solid K4(OSiMe3)4, molecular crystal, space group F-43c, 2 formula units per primitive cell
functional: r2SCAN-D4//rev-vdW-DF2
remark: the same calculation in rev-vdW-DF2 missed its lab check on differences between like compounds; melting and decomposition are ignored; this method overstates metal-organics' vapor pressures, on average over tenfold
log10 of the vapor pressure in Pa at 25 °C: -8.1
log10 of the vapor pressure in Pa at 175 °C: 1.8
log10 of the vapor pressure in Pa at 225 °C: 3.8
log10 of the vapor pressure in Pa at 275 °C: 5.4
temperature at which the vapour pressure of the solid reaches 1 Torr: 455 K

Be4(NO3)6O(s), molecular crystal, P3, Z = 3 (primitive cell)
functional: rev-vdW-DF2
remark: this method missed its lab check on differences between like compounds; melting and decomposition are ignored; this functional's sublimation energies depend on the pseudopotentials
log10 of the vapor pressure in Pa at 25 °C: -2.4
log10 of the vapor pressure in Pa at 75 °C: 0.5
log10 of the vapor pressure in Pa at 125 °C: 2.6
log10 of the vapor pressure in Pa at 175 °C: 4.2
temperature at which the vapour pressure of the solid reaches 1 Torr: 386 K